Computed values

HISS predicts that interstitial oxygen near the interface between amorphous Al2O3 and the underlying amorphous In3GaZn2O8 (depth 2.9 Å in a-Al2O3 from interface 2, q = +2: 2 Al and 1 In neighbours, q = -2: 2 Al and 1 Zn neighbours) (remark: one site in one model; includes a wider rearrangement of the stack; the defect moves or rebonds away from this site; its depth differs with its charge; the same calculation in HSE06 missed its lab check) has an effective correlation energy U (charge +1) of 0.32 eV.
r2SCAN meta-GGA predicts that the 17 O atoms (those within 4 Å of the defect) at an O vacancy holding one H (charge -1; as H on metal; the missing O was bonded to 2 In and 2 Ga; nearest metals In at 1.8 Å, Ga at 2.0 Å, In at 2.1 Å, Ga at 2.5 Å and Ga at 3.7 Å) in indium gallium oxide (amorphous, 1 In per 2 Ga) (remark: not checked against measurements; a learned potential made the glass; metals trap two of the electrons, and in HSE06 such forms are almost never as stable as charge +1; without the cell's charged background, about 0.2 eV higher per unit of positive charge) has a mean initial-state O 1s binding-energy shift (relative to the same atoms without the defect) of -0.10 eV.
r²SCAN on HSE06 geometries predicts that Mg on B's site next to Si on B's site in BN (space group F-43m) (charge +1, spin 1/2, about Cs symmetry, nucleus: Mg with 4 N at 1.82 to 1.85 Å, part of the defect, 1.84 Å from the atom with the most spin) has a quadrupole coupling eQVzz/h of ²⁵Mg of 9.32 MHz and a net spin on the atom (in its Voronoi cell) of 0.024 electrons.
PBEsol on HSE06 geometries predicts that Rh on Ga's site in wurtzite GaN (space group P63mc) (charge 0, spin 1, about C3v symmetry, nucleus: Ga with 4 N at 1.94 to 1.96 Å, 3.22 Å from the atom with the most spin, mean of 3 alike) (remark: the sign means little, as η is near 1) has a quadrupole coupling eQVzz/h of ⁶⁹Ga of 6.39 MHz.